DFT results

formula & symmetry & functional & energy relative to the P31m structure [meV/atom] \\
\hline
B2 NiHf & Pm3̄m, no. 221 & MACE-MPA-0 (machine-learned potential) & 2.210 \\